According to DFT-HSE06, rhombohedral Mg2ScSbO6 (space group R3, no. 146) has an energy of formation of -2.59 eV per atom.
According to DFT-r2SCAN, TaAu4 (space group I4/m) has a calculated band gap of 0.00 eV.
According to HSEsol, alpha′-Ga2S3 (space group Cc, no. 9) has a calculated band gap of 2.95 eV. Measurements on Ga2S3 (Cc) find a band gap of 3.2 eV.
According to r2SCAN+rVV10, tetragonal YZnAsO (space group P4/nmm, no. 129) has a density of 6.00 g/cm³, an energy above competing phases of -39 meV/atom and a cohesive energy of 5.05 eV/atom.